Relaxed structures from a DFT study of interstitial H in amorphous InGaZnO4 (cooled at 270 K/ps)

They can include metastable forms and reference structures, such as a clean host or a free molecule. Learned potentials proposed many of the starting structures, and made any amorphous part.

A periodic cell (Ga24HIn24O96Zn24, charge +1), relaxed in r2SCAN:
169
Lattice="12.8965 0 0 0 12.8965 0 0 0 12.8965" pbc="T T T"
In 6.289 8.215 0.046
In 8.69 0.393 0.093
O 0.617 0.551 0.057
O 0.636 4.652 0.127
In 0.347 8.896 0.102
In 0.014 2.553 0.183
O 6.247 2.432 0.339
Zn 5.478 4.365 0.404
In 3.485 11.217 0.611
O 6.842 5.82 0.655
Ga 3.136 7.303 0.717
O 10.556 9.517 0.739
Zn 8.674 9.981 0.79
O 5.195 10.134 0.853
Ga 0.247 11.907 0.872
O 9.906 6.008 1.09
In 11.915 5.384 1.225
O 8.952 2.011 1.369
O 4.779 7.542 1.358
O 4.429 0.055 1.536
Zn 3.393 1.891 1.475
O 11.586 3.353 1.615
O 8.55 11.757 1.643
O 4.112 3.923 1.657
In 2.138 4.635 1.674
O 7.428 8.82 1.667
O 1.776 11.241 1.654
In 6.364 11.691 1.654
O 1.509 2.565 1.782
O 1.802 6.723 1.845
In 7.083 2.32 2.211
O 11.922 11.674 2.17
O 12.86 9.022 2.325
Ga 10.292 2.525 2.519
Zn 6.614 5.867 2.532
Zn 4.859 9.072 2.646
Ga 11.151 9.926 2.553
O 6.849 0.431 3.02
Zn 10.029 6.794 2.951
O 11.905 6.09 3.23
Zn 1.427 10.137 3.182
Zn 0.564 7.367 3.252
O 10.563 0.894 3.398
O 6.736 3.882 3.447
O 10.013 8.665 3.436
O 8.21 6.45 3.547
Zn 7.946 8.479 3.451
O 3.094 9.17 3.451
O 5.369 11.093 3.543
O 3.542 1.95 3.571
O 5.053 5.91 3.636
In 8.783 12.404 3.722
O 2.178 4.423 3.797
In 4.767 0.222 3.862
In 1.344 2.268 3.888
In 4.536 3.88 3.872
O 0.806 0.152 4.032
O 9.734 3.522 3.999
Ga 11.903 12.509 3.956
O 10.607 11.12 4.104
O 6.02 8.555 4.369
O 8.015 10.462 4.365
O 12.366 2.949 4.674
Zn 11.615 4.772 4.67
In 8.241 4.8 4.884
Ga 6.286 10.329 4.971
O 0.736 10.486 5.048
Ga 5.59 6.879 5.077
O 1.331 7.648 5.082
O 5.564 1.739 5.236
Ga 3.042 8.672 5.192
O 8.568 0.87 5.372
In 10.427 1.892 5.388
In 2.277 5.528 5.526
In 9.727 9.765 5.474
Ga 1.6 12.136 5.466
O 3.409 12.641 5.467
O 11.605 0.166 5.828
O 3.868 7.09 5.769
Zn 3.715 1.948 5.948
O 10.192 5.499 5.937
O 3.928 4.06 5.971
O 6.873 6.027 6.04
O 11.514 8.618 5.996
O 1.667 2.222 6.061
Ga 0.427 8.973 6.146
Ga 7.14 1.734 6.174
O 0.215 5.041 6.248
Ga 0.067 3.151 6.545
O 8.925 8.073 6.516
O 7.906 3.442 6.614
O 3.012 9.811 6.568
O 6.04 11.064 6.58
Ga 10.527 7.176 6.669
Zn 4.127 11.348 6.88
O 11.123 2.936 7.028
O 9.286 11.107 7.02
O 1.285 12.443 7.24
In 11.026 12.033 7.488
Zn 6.743 4.763 7.604
O 6.763 0.863 7.745
O 2.469 5.583 7.655
Zn 4.175 6.905 7.705
Ga 7.677 7.392 7.701
Zn 7.513 11.753 7.651
O 5.882 7.898 7.766
Zn 1.878 1.286 7.908
Ga 3.709 4.089 7.911
In 9.806 4.346 7.878
O 0.779 8.258 7.875
O 3.792 2.139 8.004
In 0.417 6.141 8.039
O 8.315 5.726 8.342
O 11.299 6.884 8.327
O 0.597 2.828 8.434
O 5.12 5.144 8.483
O 12.266 10.646 8.51
O 4.188 12.396 8.611
Ga 5.23 1.035 8.717
Ga 0.968 11.522 8.799
O 10.648 0.438 9.066
O 7.746 8.568 9.228
Zn 2.114 8.552 9.386
In 12.006 8.677 9.366
O 3.791 7.684 9.45
Ga 5.778 8.513 9.546
O 2.267 10.473 9.524
O 7.868 11.879 9.546
O 10.529 3.462 9.607
O 0.877 0.262 9.69
In 12.05 1.835 9.799
O 3.103 4.106 9.814
Ga 1.308 3.836 9.891
O 0.42 5.395 9.965
Ga 3.884 11.212 9.975
Ga 9.188 0.058 10.121
O 5.359 10.193 10.22
O 5.525 1.655 10.425
In 4.384 5.954 10.593
Ga 8.726 8.602 10.711
O 10.503 9.165 10.707
O 0.676 8.222 10.752
Zn 4.117 2.953 10.965
Zn 6.892 11.165 11.04
O 8.535 1.576 11.071
O 0.908 2.535 11.088
O 5.845 7.433 11.091
Ga 9.784 3.021 11.214
In 1.973 0.662 11.415
Zn 6.926 2.891 11.353
O 5.426 4.334 11.391
Zn 0.885 6.271 11.635
O 3.473 12.049 11.585
O 9.808 12.158 11.7
O 11.234 2.099 11.816
O 8.495 4.107 11.847
O 8.955 7.124 11.778
H 2.624 8.914 11.917
O 7.764 9.644 11.944
Zn 10.929 10.681 11.907
O 2.879 6.255 12.117
O 12.804 10.771 12.33
Zn 5.22 0.838 12.409
O 3.455 1.809 12.363
O 6.72 12.479 12.541
Ga 8.49 5.657 12.773
Zn 10.453 7.718 12.815
O 12.285 7.08 12.863
O 2.523 9.024 12.878

A periodic cell (Ga24HIn24O96Zn24, charge +1), relaxed in HSE06:
169
Lattice="12.8965 0 0 0 12.8965 0 0 0 12.8965" pbc="T T T"
In 6.273 8.232 0.042
In 8.669 0.384 0.101
O 0.604 0.554 0.06
O 0.629 4.642 0.149
In 0.34 8.898 0.106
In 0.011 2.554 0.181
O 6.245 2.447 0.345
Zn 5.467 4.373 0.404
In 3.494 11.238 0.616
O 6.852 5.795 0.657
Ga 3.122 7.29 0.694
O 10.541 9.514 0.749
Zn 8.654 9.97 0.819
O 5.193 10.157 0.879
Ga 0.254 11.908 0.882
O 9.913 6.011 1.073
In 11.902 5.37 1.213
O 4.762 7.556 1.319
O 8.94 1.987 1.38
O 4.424 0.067 1.548
Zn 3.387 1.899 1.478
O 11.562 3.342 1.59
O 1.789 11.248 1.647
O 4.086 3.929 1.651
In 2.116 4.622 1.694
O 7.425 8.77 1.661
In 6.342 11.725 1.669
O 8.518 11.755 1.654
O 1.499 2.558 1.805
O 1.817 6.7 1.84
In 7.08 2.325 2.209
O 11.944 11.662 2.188
O 12.864 9.017 2.32
Ga 10.287 2.514 2.516
Zn 6.647 5.861 2.534
Zn 4.857 9.057 2.642
Ga 11.157 9.921 2.554
Zn 10.039 6.794 2.943
O 6.85 0.451 3.021
O 11.908 6.069 3.211
Zn 0.569 7.35 3.235
Zn 1.438 10.131 3.172
O 10.564 0.885 3.396
O 6.72 3.869 3.447
O 10.015 8.665 3.433
Zn 7.95 8.473 3.453
O 3.105 9.171 3.462
O 3.557 1.967 3.595
O 5.062 5.922 3.607
O 8.232 6.433 3.553
O 5.385 11.123 3.561
In 8.779 12.399 3.723
O 2.181 4.43 3.81
In 4.777 0.236 3.886
In 1.349 2.259 3.904
In 4.516 3.915 3.853
O 9.726 3.506 3.997
Ga 11.9 12.502 3.965
O 0.799 0.152 4.059
O 10.602 11.115 4.097
O 6.025 8.559 4.364
O 8.025 10.461 4.373
O 12.375 2.95 4.669
Zn 11.613 4.77 4.676
In 8.237 4.784 4.877
Ga 6.296 10.33 4.968
Ga 5.588 6.877 5.057
O 1.337 7.639 5.071
O 0.759 10.47 5.053
Ga 3.043 8.67 5.196
O 5.58 1.702 5.267
O 8.578 0.865 5.367
In 10.435 1.878 5.375
In 2.276 5.526 5.536
In 9.735 9.765 5.474
Ga 1.608 12.123 5.473
O 3.407 12.635 5.464
O 11.585 0.149 5.833
O 3.874 7.085 5.761
Zn 3.73 1.975 5.941
O 10.191 5.498 5.945
O 3.936 4.07 5.963
O 6.859 5.998 5.998
O 11.508 8.606 5.979
O 1.665 2.243 6.066
Ga 0.417 8.951 6.126
Ga 7.158 1.718 6.188
O 0.214 5.045 6.262
Ga 0.059 3.159 6.543
O 8.931 8.079 6.529
O 7.916 3.438 6.615
O 3.047 9.807 6.566
O 6.06 11.049 6.582
Ga 10.523 7.172 6.678
Zn 4.149 11.354 6.877
O 11.114 2.935 6.998
O 9.308 11.096 7.022
O 1.285 12.445 7.241
In 11.024 12.035 7.502
Zn 6.736 4.798 7.585
O 2.462 5.579 7.646
Zn 4.194 6.899 7.698
Ga 7.705 7.417 7.738
Zn 7.528 11.737 7.666
O 6.779 0.866 7.764
In 9.766 4.304 7.844
O 5.908 7.879 7.786
Zn 1.875 1.294 7.896
Ga 3.704 4.092 7.909
O 0.783 8.258 7.855
O 3.799 2.143 7.997
In 0.415 6.152 8.041
O 8.325 5.731 8.317
O 11.318 6.928 8.326
O 0.575 2.82 8.436
O 5.111 5.14 8.483
O 12.269 10.658 8.519
O 4.211 12.398 8.622
Ga 5.237 1.043 8.717
Ga 0.971 11.533 8.801
O 10.662 0.427 9.085
O 7.747 8.578 9.253
O 3.796 7.682 9.439
Zn 2.118 8.565 9.362
In 12.011 8.695 9.365
O 2.273 10.484 9.511
O 10.491 3.436 9.566
Ga 5.771 8.513 9.554
O 7.894 11.876 9.562
O 0.89 0.268 9.695
In 12.048 1.84 9.798
O 3.09 4.098 9.8
Ga 1.302 3.829 9.884
O 0.42 5.388 9.95
Ga 3.881 11.22 9.98
Ga 9.202 0.06 10.143
O 5.353 10.195 10.223
O 5.527 1.674 10.42
In 4.377 5.963 10.586
O 0.671 8.233 10.732
Ga 8.733 8.612 10.729
O 10.506 9.174 10.706
Zn 4.11 2.961 10.964
Zn 6.895 11.162 11.042
O 8.539 1.572 11.086
O 0.911 2.536 11.09
O 5.829 7.444 11.1
Ga 9.777 3.021 11.19
In 1.96 0.663 11.426
Zn 6.924 2.912 11.357
O 5.402 4.351 11.392
Zn 0.875 6.28 11.616
O 3.442 12.037 11.59
O 9.815 12.175 11.729
O 11.248 2.14 11.787
O 8.502 4.116 11.83
O 8.966 7.123 11.769
H 2.588 8.909 11.922
Zn 10.918 10.679 11.923
O 7.76 9.642 11.957
O 2.866 6.266 12.085
Zn 5.227 0.863 12.402
O 3.449 1.8 12.354
O 12.792 10.765 12.356
O 6.71 12.484 12.551
Ga 8.489 5.661 12.761
Zn 10.463 7.713 12.812
O 12.3 7.082 12.866
O 2.497 9.011 12.88
